First-principles data

Compound, Space group, System, Method, Result
tetragonal WTi5Al2, P-4m2, -, PET-OMat-S (machine-learned potential), lowest optical phonon at the zone centre (negative if imaginary) 94.87 cm⁻¹
orthorhombic VPd5, Cmmm, "(100)-plane biaxial strain: -2.4%, cell clamped out of plane", LDA, density of states within about 0.2 eV of the Fermi level 0.969 states/eV per atom; spin polarisation near the Fermi level 24.05 %; largest spin moment on one atom 0.468 μB